Simulation summary

MoF$_6$ adsorbed on the Mo(110) surface precovered with 3.6 × 10^14 CH$_3$/cm², in-plane cell area 1.12 nm² | rev-vdW-DF2 (remark: this method missed its lab check on clean surfaces; it may split as it lands) | adsorption energy (negative if bound): -2.74 eV | change in adsorption energy from the clean surface (positive if weaker): -0.15 eV
germanium-doped silicon (Fd-3m) with a substitutional dopant concentration of 9.2×10²⁰ cm⁻³ (1.85 at.%), periodically doped with neutral impurities, r2SCAN cell parameters from before doping, excluding SOC | LAK on r2SCAN geometries (remark: not checked against measurements) | shift of the valence band edge on doping (aligned at the host's cores): 0.014 eV | spectral weight kept by the valence band edge: 100 % | share of the valence band edge on Ge: 3.2 % | shift of the conduction band edge on doping (aligned at the host's cores): 0.005 eV | spectral weight kept by the conduction band edge: 100 % | share of the conduction band edge on Ge: 2.0 %
amorphous SiO2 with 4.1 OH per nm², reaction O-H* + MoO2Cl2 → O-MoO2Cl* + HCl at a full inhibitor layer of trimethoxy(propyl)silane (bound by Si(nPr)(OMe)3 + H* → SiC5H13O2* + CH4O; 2.8 per nm²), less one molecule per cell,, 1.45 nm² cell | rev-vdW-DF2//r2SCAN+rVV10 (remark: not checked against measurements; one patch of a glass that a learned potential made; the slab has a lower form) | transition-state energy (relative to the separated reactants): 0.22 eV | activation barrier (from the adsorbed state): 0.88 eV | reaction energy (from the separated reactants to the adsorbed products): -0.46 eV | reaction energy (from the separated reactants to the separated products): -0.10 eV
a-AlN, one H2 molecule | rev-vdW-DF2 on r2SCAN+rVV10 geometries (remark: not checked against measurements; a learned potential made the glass; for the intact gas, which may also react with the glass) | solution energy at the lowest site (from the free gas, negative if bound, median over 5 cells): 0.61 eV